Calculated properties

trigonal Pb2Co2RuMn (#164), uniaxial strain ∥ [1-100]: +0.75%
functional: PBE
volume: 16 Å³/atom

α-Ga2O3 (#167)
functional: r2SCAN
remark: doubtful: it includes the strain energy of another functional's geometry
energy relative to the C2/m structure: 11.89 meV/atom